formula & space group & functional & result \\
\hline
BaYCuTe3 & Cmcm & HSE06 & theoretical minimum direct band gap 1.52 eV; theoretical E_gap with SO coupling 0.91 eV \\
Sr5B4TeO14 & No. 128 & HSE06 & theoretical minimum direct band gap 4.84 eV \\
Cs2SiF6 & No. 225 & HSE06 & theoretical minimum direct band gap 9.33 eV \\
Sr2LaRuO6 & R-3 & r²SCAN & theoretical minimum direct band gap 1.61 eV \\